PBEsol predicts that PtFeMn (space group I4mm) has a density of states within about 0.4 eV of the Fermi level of 1.111 states/eV per atom and a largest spin moment on one atom of 3.027 μB.

AM05 predicts that MoZrCS (space group P-6m2) ((0001) biaxial strain, ε_∥ = +1%, ε_⊥ = 0) has a density of states within about 0.4 eV of the Fermi level of 0.521 states/eV per atom.

r²SCAN predicts that W2TaZrSi8 (space group C222) has a density of states within about 0.4 eV of the Fermi level of 0.308 states/eV per atom.

WC gives divanadium carbide (space group Fd-3m) a density of states within about 0.4 eV of the Fermi level of 0.934 states/eV per atom.

r²SCAN predicts that W2Nb2As3P5 (space group Cm) (remark: doubtful: the average over energy may be far from the value at the Fermi level itself, and can even change the other way) has a density of states within about 0.4 eV of the Fermi level of 0.276 states/eV per atom.

rSCAN gives ZrAs2 (space group Pnma) (+2.25% shear strain between [100] and [010]) a density of states within about 0.4 eV of the Fermi level of 0.164 states/eV per atom.

PBE predicts that CoBe12 (space group I4/mmm) has a density of states within about 0.4 eV of the Fermi level of 0.167 states/eV per atom, a shear modulus (Hill average) of 102.6 GPa, a Young's modulus (Hill average) of 243.3 GPa, an elastic constant C11 of 332.7 GPa, an elastic constant C12 of 28.71 GPa and an elastic constant C13 of 31.79 GPa.

r²SCAN gives Nb3TaC4 (space group Pmm2) (+1.2% (100) biaxial strain) a density of states within about 0.4 eV of the Fermi level of 0.219 states/eV per atom.

PBE gives VLiO2 (space group I41/amd) (uniaxial strain ∥ [110]: +2.4%, transverse dimensions constant) a density of states within about 0.4 eV of the Fermi level of 0.536 states/eV per atom, a largest spin moment on one atom of 1.542 μB, an energy relative to the unstrained cell of 3.164 meV/atom and a uniaxial stress, positive in tension of 4.913 GPa.

rSCAN gives Pt5Se4 (space group P21/c) a density of states within about 0.4 eV of the Fermi level of 0.311 states/eV per atom.

r²SCAN gives Al8Ag2PtRu (space group C2) a density of states within about 0.4 eV of the Fermi level of 0.422 states/eV per atom.

rSCAN predicts that NbMo3S7Se (space group P3m1) (remark: doubtful) has a density of states within about 0.4 eV of the Fermi level of 0.184 states/eV per atom.

PBEsol gives Ru2Co3Si10 (space group I4/mmm) a density of states within about 0.4 eV of the Fermi level of 0.420 states/eV per atom.

GFN1-xTB (tight binding) gives Si8C3Ge5 (space group Pm) a density of states within about 0.4 eV of the Fermi level of 0.275 states/eV per atom.

r²SCAN predicts that Hf3Ti5Si8 (space group Pmm2) (at 5 GPa) has a density of states within about 0.4 eV of the Fermi level of 0.453 states/eV per atom.

r²SCAN predicts that Mo3W2NbC6 (space group P3m1) has a density of states within about 0.4 eV of the Fermi level of 0.268 states/eV per atom.

LDA gives Ni2Co2RuSi10 (space group R3m) a density of states within about 0.4 eV of the Fermi level of 0.289 states/eV per atom.

PBE+D3(BJ) gives Pt2Se3Te (space group P-3m1) (+1% (0001) biaxial strain) a density of states within about 0.4 eV of the Fermi level of 0.319 states/eV per atom, an energy relative to the unstrained cell of 2.222 meV/atom and a mean in-plane stress, positive in tension of 1.772 GPa.

r2SCAN+rVV10 gives MoW2NbS8 (space group Pmm2) (+2% (010) biaxial strain) a density of states within about 0.4 eV of the Fermi level of 0.209 states/eV per atom.

PBE predicts that δ-molybdenum mononitride (space group P63mc) (+0.5% uniaxial strain parallel to [0001]) has a density of states within about 0.4 eV of the Fermi level of 0.413 states/eV per atom, an energy relative to the unstrained cell of 0.402 meV/atom and a uniaxial stress, positive in tension of 3.008 GPa.

PBE predicts that TiWO4 (space group P21/c) (+2% uniaxial strain parallel to [100]) has a density of states within about 0.4 eV of the Fermi level of 0.555 states/eV per atom, an energy relative to the unstrained cell of 2.236 meV/atom and a uniaxial stress, positive in tension of 3.660 GPa.

PBEsol gives Pt2SiO4 (space group Fd-3m) a density of states within about 0.4 eV of the Fermi level of 0.984 states/eV per atom.

PBEsol gives VMoNb2O8 (space group Pm) (+1% uniaxial strain parallel to [100]) a density of states within about 0.4 eV of the Fermi level of 0.515 states/eV per atom, a spin polarisation near the Fermi level of 17.95 %, a largest spin moment on one atom of 1.362 μB, an energy relative to the unstrained cell of 0.473 meV/atom and a uniaxial stress, positive in tension of 1.486 GPa.

LDA gives SbVS4 (space group P-6m2) (alternating spin-up and spin-down (0001) planes) a density of states within about 0.4 eV of the Fermi level of 0.603 states/eV per atom and a largest spin moment on one atom of 0.391 μB.